Calculations on Ni on Mo's site in 2H-MoS2 in P63/mmc with G0W0@r2SCAN + r2SCAN+rVV10 relaxation energies (remark: less sure for a partly filled d or f shell; a charge may not be stable; a lower state may be missing; not converged with the cell's size; not checked against measurements) yield a transition level above valence band (-1/-2) of 1.28 eV.
Calculations on C_Si in diamond cubic silicon in Fd-3m, No. 227 (charge state 0, 1×10²⁰ defects per cm³) with r2SCAN + T-matrix and Boltzmann transport (remark: this method missed its lab check) yield a mean phonon-defect scattering rate from the force-constant change alone (1 THz) of 0.012 ns⁻¹, a mean phonon-defect scattering rate from the force-constant change alone (1.5 THz) of 0.070 ns⁻¹, a mean phonon-defect scattering rate from the force-constant change alone (2 THz) of 0.28 ns⁻¹, a mean phonon-defect scattering rate from the force-constant change alone (3 THz) of 2.9 ns⁻¹, a mean phonon-defect scattering rate from the force-constant change alone (4 THz) of 26 ns⁻¹ and a mean phonon-defect scattering rate from the force-constant change alone (6 THz) of 99 ns⁻¹.
Calculations on the etch step HCl(g) → Cl (on 2 Zr) + H (on 1 O) (HCl splitting its H-Cl bond, starting over Zr and O) on clean (001) face of ZrO2 in the monoclinic phase (simulation cell of 1.07 nm²) with rev-vdW-DF2//r2SCAN+rVV10 (remark: not checked against measurements; other bonds change too; the surface is metastable, as it has a lower form) yield an energy of the same dissociation (from the separated reactants to its lowest product found, which may be bonded otherwise than in the equation) of -2.41 eV.
Calculations on CH3F adsorbed on Rh(111) with detailed balance with unit sticking on rev-vdW-DF2 (remark: this method missed its lab check on binding energies) yield a log10 of the desorption rate constant in s⁻¹ (200 °C) of 12.2, a log10 of the desorption rate constant in s⁻¹ (300 °C) of 12.5 and a log10 of the desorption rate constant in s⁻¹ (400 °C) of 12.6.
Calculations on the reaction Al(CH2CHCH2)I* → Al(CH2CHCH2)* + I* on Al/Co-terminated CoAl(110) with rev-vdW-DF2 (remark: this method puts whole depositions too far uphill) yield a reaction energy (each species adsorbed separately) of -0.46 eV.
With r2SCAN on r2SCAN+rVV10 geometries, we obtain for one H2 molecule in a-SiOₓ (x = 1.75, Si40O70 model) (energetically preferred site in one glass model, centered 3.04 Å from the nearest atom of the unperturbed network, closest approach H–O at 2.78 Å) (remark: not checked against measurements; the glass is a bond-switching model) a solution energy (from the free gas, negative if bound) of -0.04 eV.
With CCSD(T)//ωB97X-D3(BJ), we obtain for gaseous RuCp(CO) (name: carbonyl(cyclopentadienyl)ruthenium) (remark: not checked against measurements) a vertical ionization energy of 6.54 eV, an adiabatic ionization energy of 6.37 eV, a vertical electron affinity of 1.04 eV, an adiabatic electron affinity of 1.29 eV and an anion vertical detachment energy of 1.52 eV.
With r2SCAN, we obtain for W_Hf in m-hafnium dioxide (global-minimum configuration found for each charge state) (remark: the supercell may bias an open shell's anisotropy; not checked against measurements) a lowest principal value of the elastic dipole (positive if it expands the crystal) (charge 0) of -4.9 eV, a middle principal value of the elastic dipole (positive if it expands the crystal) (charge 0) of -3.9 eV and a highest principal value of the elastic dipole (positive if it expands the crystal) (charge 0) of -1.6 eV.